First-principles data

1. clean (110) facet of W, reaction Hf(OtBu)4 → Hf(OtBu)3* + OtBu* (Hf(OtBu)4 = tetrakis(tert-butoxo)hafnium), in-plane cell area 1.48 nm²: RPBE//r2SCAN+rVV10 (remark: not checked against measurements) E(adsorbed products) − E(separated reactants), with the surface annealed 0.74 eV
2. clean (0001) facet of Ru, tetrakis(tert-butoxo)hafnium adsorbed on a full inhibitor layer of acetylacetone (enol) (bound by Hacac → C5H7O2* + ½ H2; 2.5 per nm²), less one molecule per cell,, in-plane cell area 1.57 nm²: transition-state theory on r2SCAN+rVV10 (remark: not checked against measurements; with estimated vibrations) k$_B$ T² d ln k$_{des}$/dT for molecular desorption at 250 °C 1.18 eV, log10 of the attempt frequency for molecular desorption in s⁻¹ at 250 °C 20.8, base-10 logarithm of the rate constant for desorption of the intact molecule in s⁻¹ at 150 °C 6.8, base-10 logarithm of the rate constant for desorption of the intact molecule in s⁻¹ at 250 °C 9.5, base-10 logarithm of the rate constant for desorption of the intact molecule in s⁻¹ at 350 °C 11.3